r2SCAN+rVV10 run on TMS-functionalized SiO₂(101) (α-cristobalite, 2.4 OTMS and 2.4 OH per nm²), band of the antisymmetric C-H stretch of CH3 bonded to Si (6 modes per cell) at the reacting site before the step O-H* + HfCl4 → O-HfCl3* + HCl, in-plane cell area of 1.6 nm² (remark: one of several forms of this termination) finished: mean bond length ⟨r⟩ of the stretching bonds = 1.093 Å, bond-projected interatomic force constant in Cartesian coordinates = 30.2 eV/Å²
r2SCAN+rVV10 run on clean (0001) surface of the β polymorph of Si₃N₄, band of the C-H stretch of CH3 bonded to Si (the lower in wavenumber of 2 such; one mode per cell) at the reacting site after the step SiMe3(NMe2) → SiMe3* + NMe2*, in-plane cell area of 1.5 nm² (remark: the product may have lower forms) finished: mean bond length ⟨r⟩ of the stretching bonds = 1.099 Å, bond-projected interatomic force constant in Cartesian coordinates = 28.9 eV/Å²
r2SCAN+rVV10 run on OH-terminated amorphous InGaZnO₄ (6.9 OH nm⁻²), band of the Ga-O stretch of OH bonded to Ga and Mo (one mode per cell) at the reacting site after the step O-H* + MoO2Cl2 → O-MoO2Cl* + HCl, in-plane cell area of 1.2 nm² (remark: one small patch, and a learned potential made the glass; the product may have lower forms) finished: mean bond length ⟨r⟩ of the stretching bonds = 1.859 Å, bond-projected interatomic force constant in Cartesian coordinates = 12.7 eV/Å²
rev-vdW-DF2 run on 2×1-reconstructed (100) face of silicon with each row consisting of identically oriented NH₂–Si–Si–H dimers, band of the Si-N stretch of NH2 bonded to Si (3 modes per cell) at the reacting site before the step N-H* + SiMe3(NMe2) → N-SiMe3* + HNMe2, in-plane cell area of 1.2 nm² finished: mean bond length ⟨r⟩ of the stretching bonds = 1.758 Å
rev-vdW-DF2 run on pristine W(110), band of the symmetric W-O stretch of O bonded to three W (one mode per cell) at the reacting site after the step MoO2Cl2 → MoOCl2* + O*, in-plane cell area of 1.1 nm² (remark: the product may have lower forms) finished: mean bond length ⟨r⟩ of the stretching bonds = 2.043 Å
rev-vdW-DF2 run on α-Al₂O₃(0001) (hydroxylated, bridging OH: 15.3 nm⁻²), band of the O-H stretch of hydrogen-bonded OH bonded to two Al (2 modes per cell) at the reacting site before the step O-H* + Ru(EtCp)2 → O-Ru(EtCp)* + EtCpH, in-plane cell area of 1.4 nm² finished: mean bond length ⟨r⟩ of the stretching bonds = 0.986 Å